{"compound": "rearranged form of fluorinated monoclinic HfO2(-111), with F, then modified (O replaced by 2 F: 4.6 per nm²)", "system": "recoil ejection of HfF4 from the surface, HfF₄ incl. shared ligands, outward surface-normal recoil of 4.253 eV (one trajectory), 2 Hf-F, 2 F-Hf surface bonds, Hf 1.26 Å below the top atom, 1.31 nm² cell, 0 K", "method": "r2SCAN molecular dynamics", "remark": "may be off, as the trajectory didn't conserve energy well", "restoring force on the HfF₄ group at t = 467.03 fs [eV/Å]": 0.10, "restoring force on the HfF₄ group at t = 578.03 fs [eV/Å]": 0.07, "restoring force on the HfF₄ group at t = 695.02 fs [eV/Å]": 0.07}
{"compound": "gaseous FeCpCl(CO)", "system": "name: carbonylchloro(cyclopentadienyl)iron", "method": "binary-encounter-Bethe (BEB) theory on Hartree-Fock orbitals with an ωB97M-V threshold", "remark": "not checked against measurements; a ground state's spin is unsure", "electron-impact total ionization cross section (TICS) at 8 eV [Å²]": 0.00251, "electron-impact total ionization cross section (TICS) at 10 eV [Å²]": 0.212}
{"compound": "Si2N2O", "space_group": "Cmc21", "system": "Bi on Si's site, net spin 1 μB at charge -2 and 0 μB at charge -3, in a metastable form at charge -2", "method": "HISS", "remark": "it has rearranged away from the named sites; one charge is never the lowest (negative U); the same atoms are lower as another defect; one vibration describes it poorly; such barriers missed their lab check, and real ones can be far lower", "E_b,n (classical, CC diagram, q = -2 before capture) [eV]": 0.16, "Marcus activation energy for electron capture by the defect in charge state -2 [eV]": 0.00}
{"compound": "decomposition of chemisorbed or physisorbed CH₃CH to surface-bound CH₂CH and H on Al/Ru-terminated RuAl(110)", "method": "harmonic transition-state theory on r2SCAN+rVV10//rev-vdW-DF2", "remark": "the same calculation in rev-vdW-DF2 missed its lab check on barriers; the slab's lower magnetic state isn't used", "lg(k_fwd/s⁻¹) at 200 °C": 12.3, "lg(k_fwd/s⁻¹) at 300 °C": 12.5, "lg(k_fwd/s⁻¹) at 400 °C": 12.6, "base-10 logarithm of the per-site reverse rate constant in s⁻¹ at 300 °C and unit coverages": 8.3}
{"compound": "first intermediate in the aqueous cleavage of the Si-Si bond of SiH2(NH2)-SiH3 (a cluster model of silicon-rich nitride) by F⁻", "system": "3 further explicit waters, etchant at 1 mol/L, associative path; at this point: adduct", "method": "B3LYP-D4/C-PCM", "r(Si–Si_leaving) [Å]": 2.353, "Si–F distance to the incoming group [Å]": 1.957, "new bond–leaving group bond angle [°]": 89}
{"compound": "fluorinated bixbyite Y2O3(111), with 3.1 F per nm²", "system": "reaction Y* + 3 F* + 2 PMe3(g) → Y vacancy + YF3(PMe3)2(g) at a top Y atom (originally bonded to 3 O and 3 F), 1.94 nm² cell", "method": "ωB97M-V//r2SCAN+rVV10", "remark": "not checked against measurements", "ΔE_overall per atom removed [eV]": 7.00}
{"compound": "amorphous Ga-Zn oxide (Ga:Zn = 5:1)", "system": "O atom (bonded to 3 Ga and 1 Zn at 1.85 to 2.19 Å), defect-free, quenched sample 8", "method": "LAK on r2SCAN geometries", "remark": "such values missed their lab check; a learned potential made the glass; the sign means little, as η is near 1", "electric quadrupole coupling constant C_Q of the O-17 nucleus [MHz]": 1.68}
{"compound": "w-AlN", "system": "Ca-H pair (Ca_{Al}–Hᵢ), charge +1, C1 symmetry, local vibrational mode: the highest of 3, mainly a stretch of N-H", "method": "DFT-r2SCAN", "fraction of the mode's kinetic energy localized on the defect's H atom": 0.94, "modal KE fraction (N neighbour, 1.02 Å from defect H)": 0.06, "polar angle θ of the displacement relative to c (defect H) [°]": 71}
{"compound": "amorphous Al2SiO5", "system": "reaction Al-O + NH3 → Al-NH2 + H-O of one molecule with one Al-O bond, at one 1.72 Å bond picked for a low transition state and for a low product, with the attacked Al bonded to 4 O, and the leaving O to 2 Al at an angle of 169° to the bond", "method": "rev-vdW-DF2 on r2SCAN+rVV10 geometries", "remark": "the same calculation in r2SCAN+rVV10 missed its lab check on reaction energies; a learned potential made the glass; other bonds change too; the search is unsure in glasses with a metal; the attacked bond doesn't fully break", "E(product) − E(empty glass) − E(free molecule) [eV]": -1.05}
{"compound": "wurtzite GaN", "space_group": "P63mc", "system": "Zn on Ga's site next to a vacancy of Ga, net spin 2 μB at charge -2 and 1 μB at charge -3, in a metastable form at charge -3", "method": "DD-r2SCAN", "remark": "the pair isn't bound at some charges", "(2−/3−) charge transition level above the VBM [eV]": 2.52, "(2−/3−) charge transition level below the CBM [eV]": 1.17}
{"compound": "gaseous VF3", "system": "name: vanadium trifluoride", "method": "G0W0@ωB97X-D3(BJ)//ωB97X-D3(BJ)", "remark": "not checked against measurements", "vertical ionization energy from occupied level 1 (counted from the HOMO, degenerate levels as one) [eV]": 10.7, "vertical ionization energy from occupied level 2 (counted from the HOMO, degenerate levels as one) [eV]": 10.8, "vertical ionization energy from occupied level 3 (counted from the HOMO, degenerate levels as one) [eV]": 14.9, "vertical ionization energy from occupied level 4 (counted from the HOMO, degenerate levels as one) [eV]": 15.4, "vertical ionization energy from occupied level 5 (counted from the HOMO, degenerate levels as one) [eV]": 15.7, "vertical ionization energy from occupied level 6 (counted from the HOMO, degenerate levels as one) [eV]": 16.1}
{"compound": "clean Ti(0001)", "system": "ordered monolayer of the amine C6H7N (R-NH2 → RNH2*, R = phenyl), surface density 3.85 molecules per nm², 2 in each cell", "method": "r2SCAN+rVV10 on rev-vdW-DF2 geometries", "remark": "this kind of calculation missed its lab check; r2SCAN+rVV10's magnetism here may be an artefact; such changes were mostly too negative; not every molecule is bonded to the surface; a ring has leant over, and binds through its carbons; without spin, though the layer may be magnetic", "work-function modification Δϕ due to the coating [eV]": -1.59}
{"compound": "a-SiO₂ with an areal Si-CH₃ density of 4.1 per nm²", "system": "one impact of a neutral 25 eV H atom, θ = 0°, aim point 0.1 Å from the topmost Si atom, impact parameters 1.28 Å to H at 1.7 Å above the top and 1.40 Å to C at 0.8 Å above the top, T = 0 K", "method": "r2SCAN molecular dynamics", "remark": "the pseudopotentials make the closest collision's repulsion too low; one trajectory, not a mean; a learned potential made the glass", "final kinetic energy of the remaining atoms after 82 fs [eV]": 1.29, "increase in potential energy at the end of the 82 fs run [eV]": 1.58, "energy dissipated by the damping representing the surrounding solid by the end of the 82 fs run [eV]": 0.02}
{"compound": "SiC", "space_group": "P6₃mc, No. 186", "system": "N_i at the 90° C-core Shockley partial in the basal plane, 4H polytype, Burgers vector 1/3⟨1-100⟩, line along ⟨11-20⟩, glide plane (0001), core structure: glide set, with the double-period reconstruction, one defect per 12.3 Å of line", "method": "DFT-r2SCAN", "remark": "not checked against measurements", "(+1/0) transition level above the bulk valence band maximum for the defect at the dislocation core [eV]": 0.98, "(0/-1) transition level above the bulk valence band maximum for the defect at the dislocation core [eV]": 2.05, "+3/+1 charge-state transition energy in the bulk crystal, away from the dislocation, referenced to the bulk valence band edge [eV]": 0.36, "+1/0 charge-state transition energy in the bulk crystal, away from the dislocation, referenced to the bulk valence band edge [eV]": 0.58, "0/-1 charge-state transition energy in the bulk crystal, away from the dislocation, referenced to the bulk valence band edge [eV]": 1.67}
{"compound": "Rh", "space_group": "Fm3̄m, No. 225", "system": "randomly distributed Ge_Rh substitutional defects, concentration of 5.8 per 100 host sites", "method": "r2SCAN on PBEsol geometries", "approximate relative contribution of rhodium to the PDOS at E_F [%]": 100, "approximate relative contribution of germanium to the PDOS at E_F [%]": 0.0}
{"compound": "amorphous InGaZnO_x (In/Ga/Zn molar ratio 2/1/3)", "system": "O atom (bonded to 1 In, 1 Ga and 1 Zn at 1.81 to 2.12 Å), undefected host, quenched structure no. 7", "method": "LAK on r2SCAN geometries", "remark": "such values missed their lab check; a learned potential made the glass", "electric quadrupole coupling constant C_Q of the O-17 nucleus [MHz]": 5.13}